First-principles data

| crystal | space group | system | theory | remark | result |
|---|---|---|---|---|---|
| CH3 adsorbed on Ir(211) precovered with 1.6 (Cp) per nm² | - | 1.82 nm² cell | rev-vdW-DF2 | this method missed its lab check on clean surfaces | adsorption energy (negative values indicate binding) -2.59 eV |
| bixbyite In2O3 | Ia-3 | As on O's site, net spin 1 μB at charge +2 and 0 μB at charge +1 | HISS | it has rearranged away from the named sites; one charge is never the lowest (negative U); this method missed its lab check | (2+/+) CTL above the VBM 1.97 eV; (2+/+) CTL below the CBM 1.57 eV |